Sn2Ti6O in Fm-3m, #225, neutral V_{Sn} center, 36 atoms per supercell by r2SCAN meta-GGA → density of states within about 0.4 eV of the Fermi energy 0.946 states/eV per atom
WV2 in Fd-3m, #227, Fe_{W} center, dopant: Fe, 12.5% by TM → density of states within about 0.4 eV of the Fermi energy 0.692 states/eV per atom, spin polarization around the Fermi energy 19.16 %, M_tot per cell 3.744 μ_B, largest local magnetic moment (spin contribution) 2.678 μ_B
Cd4MnSe4Te in I-4, I substituting for Te, 1 in 4 by HSE06 hybrid DFT (remark: doubtful: the k-mesh, or the interpolation on it, may be too coarse) → M_tot per cell 21 μ_B
LaFeCuAl5 in C2 by MGGAC → density of states within about 0.4 eV of the Fermi energy 0.492 states/eV per atom